Computed values

Calculations on a surface Hf atom (bonded to 6 O, and to O of the adsorbate; 3.0 Å below the adsorbate-free surface's top heavy atom) beside intact adsorbed H2O on amorphous HfO₂ bearing 6.7 OH groups per square nanometer (θ = 0.84 nm⁻²) with r2SCAN ΔSCF on r2SCAN+rVV10 geometries (remark: its lab check passed, but had no case like this; one small patch, and a learned potential made the glass; its calibration, in a metal, may not carry over; less sure for a transition metal in a compound) yield a Hf 4f7/2 core ionization energy (relative to the vacuum level of the surface with no adsorbate, calibrated using one experimental peak) of 20.90 eV.
With r²SCAN, we obtain for an unsupported Ø 1.27 nm nanowire with [100] axial orientation, made of cubic Al (space group Fm3̄m) (32-atom repeat unit) a broken-bond fraction of the ideal bulk-truncated structure (bulk bonds ≤ 3.38 Å) of 22 % and a fraction of undercoordinated atoms in the ideal bulk-cut structure of 62 %.
With RPBE, we obtain for B on Ge's site next to Sn on Ge's site in diamond-cubic Ge (space group Fd-3m) (at the measured lattice, charge -1, C3v symmetry) a ⟨d(B–Ge)⟩ (defect B, 3 neighbors, 64-site cell, 1 k-point) of 2.112 angstrom.
Calculations on Mo(CO)6 adsorbed on a full inhibitor layer of trimethoxy(propyl)silane (bound by Si(nPr)(OMe)3 + H* → SiC5H13O2* + CH4O; 2.8 per nm²), less one molecule per cell, on amorphous SiO₂ surface bearing 4.1 OH groups per nm² (1.45 nm² surface unit cell) with HSE06-D3(BJ)//r2SCAN+rVV10 (remark: not checked against measurements; one patch of a glass that a learned potential made; the slab has a lower form) yield a molecular ΔE_ads (negative for binding) of -0.75 eV.
Calculations on a freestanding (011)-oriented ZrO₂ thin film 8 cation layers thick, cut from the ferroelectric orthorhombic Pca2_1 phase (polarization along c, H₂O adsorbed on both sides, 4 per side per 38 Å² surface cell) with r2SCAN+rVV10 (remark: not checked against measurements) yield a polar displacement ratio u_mid/u_bulk (mid-film component along u_bulk) of 66 %, a magnitude of the in-plane cation–anion polar displacement at the film center of 0.200 angstrom and a relative cation–anion displacement at the centre of the film (positive for cations shifted towards the positive surface) of 0.071 angstrom.
Calculations on a vacancy of Ga next to a vacancy of N in wurtzite GaN (space group P63mc) (net spin 1 μB at charge +3 and 2 μB at charge +2) with r²SCAN (remark: the spin is unsure; may be a broken-symmetry spin state; one charge would lose its carrier to a band; such values missed their lab check) yield a Franck–Condon relaxation energy in charge state +3 after a vertical transition from charge state +2 of 0.34 eV, a mean number of phonons emitted (Huang–Rhys factor) on relaxing in charge state +3 from the charge +2 geometry of 8.2, an effective vibrational energy ħΩ of the charge +3 state along the +3/+2 configuration coordinate of 30 meV, a Franck–Condon relaxation energy in charge state +2 after a vertical transition from charge state +3 of 0.34 eV, a mean number of phonons emitted (Huang–Rhys factor) on relaxing in charge state +2 from the charge +3 geometry of 8.4 and an effective vibrational energy ħΩ of the charge +2 state along the +3/+2 configuration coordinate of 29 meV.
With r2SCAN+rVV10, we obtain for 1T-PtSe₂ monolayer, free-standing, with one top-side Se point vacancy and one Al atom (where the adatom comes to rest from above, 2D periodic sheet model with 47 atoms) a HOMO level, with the atom-side vacuum level as zero of -5.23 eV and a lowest unoccupied level relative to vacuum on the atom side of -5.17 eV.
With r2SCAN+rVV10, we obtain for single V atom on freestanding 1H-MoS₂ monolayer with two adjacent S column vacancies (four S atoms missing) (remark: this method missed its lab check) an E_bind at the most favourable binding site, free-atom reference, positive when bound of 4.68 eV, a transition-state energy relative to the isolated atom, for passage through the sheet of -3.01 eV, a most favourable site energy per V atom relative to bulk V of 0.24 eV, a ΔETS for passing through the sheet (ref. bulk V) of 1.90 eV, an energy relative to an adatom on the pristine sheet at its deepest site of -2.24 eV and a relative energy of the pass-through transition state (zero: adatom on pristine sheet) of -0.57 eV.
Calculations on the Si etch reaction in which HF₂⁻(aq) accompanied by NH₄⁺(aq) cleaves the Si-Si bond of the model cluster SiH(SiH₃)₂-SiH₃ (explicit solvation by 3 extra waters, 1 molar etchant in preassociated form, associative channel) with LC-ωPBE-D3(BJ)/SMD//B3LYP-D4 (remark: this method missed its lab check) yield a ΔG‡ at 25 °C (maximum rise in G from the reactants or any prior minimum) of 134.2 kJ mol⁻¹ and a decadic logarithm of the Eyring–Polanyi rate per bond in s⁻¹ at 25 °C with the pre-formed etchant complex at 1 mol dm⁻³ of -10.7.
Calculations on gaseous SiI3 (name: triiodosilyl radical) with r2SCAN-D4//ωB97X-D3(BJ) (remark: not checked against measurements) yield an IE_v of 7.99 eV, a vertical electron affinity EA_v of 2.15 eV, an EA (adiabatic) of 3.04 eV and an anion vertical electron detachment energy (VEDE) of 3.46 eV.
With transition-state theory on HSE06-D3(BJ)//r2SCAN+rVV10, we obtain for the reaction OH* + phenol → OPh* + H2O on amorphous Al2O3 with 7.2 OH per nm² (1.11 nm² cell, gas at 10 Pa) (remark: r2SCAN+rVV10 missed its lab check on sticking probabilities; one patch of a glass that a learned potential made; the slab has a lower form) a log10 of the reverse rate constant in s⁻¹ at 250 °C of 11.1 and a decadic logarithm of the reaction probability per incident molecule at 250 °C of -1.2.
With LAK on r2SCAN geometries, we obtain for an In atom (bonded to 5 O; 3.56 Å from the defect) at interstitial H (charge -1; as H on metal; nearest metals Zn at 1.6 Å, Zn at 1.7 Å, Zn at 2.7 Å, Zn at 2.7 Å and Zn at 2.8 Å) in amorphous InZnO_x (In/Zn = 1/5) (remark: such values missed their lab check, which had only other elements; a learned potential made the glass; usually not the lowest form at this charge) a ¹¹⁵In quadrupole coupling C_Q (eQV_zz/h) of 125 MHz.